Calculated properties

Q: What does GGA-PBE give for the (100) surface plane of MgCd4Te5 (space group #44) (9.3 Å thick film)?
A: The computed E_gap is 1.57 eV.

Q: What does GGA-PBE give for the (10-10) surface of MgNiO2 (space group R-3m) (5.2 Å film)?
A: The computed E_gap is 0.00 eV.

Q: What does GLLB-SC give for Zn3STe2 (space group #119)?
A: The computed E_gap is 1.76 eV.

Q: What does r2SCAN meta-GGA give for the (10-10) surface of WCu5 (space group P6322) (7.8 Å film)?
A: The computed E_gap is 0.00 eV.

Task: estimate the HSE06 hybrid DFT result for the (010) surface of Al4P3As (space group Cm) (7.8 Å film).
Answer: computed E_gap 2.02 eV

Task: estimate the PBE0@PBE result for the (010) surface plane of GaAlN2 (space group #8) (7.9 Å thick film).
Answer: computed E_gap 4.08 eV

Q: What does GGA-PBE give for the (10-10) surface plane of HfZr2N3 (space group #164) (11.0 Å thick film)?
A: The computed E_gap is 0.00 eV.

Q: What does r2SCAN+D3(BJ) give for InGaAlN3 (space group #4)?
A: The computed E_gap is 2.20 eV.

Task: estimate the GGA-PBE result for the (110) surface plane of FeCu (space group #123) (8.7 Å thick film).
Answer: computed E_gap 0.00 eV

Q: What does HSE06 hybrid DFT give for Zn2SnSiO6 (space group #146)?
A: The computed E_gap is 3.92 eV.

Task: estimate the revPBE result for HfZrNbN3 (space group #5).
Answer: computed E_gap 0.00 eV

Q: What does WC give for Hf2ZrC2N (space group #12)?
A: The computed E_gap is 0.00 eV.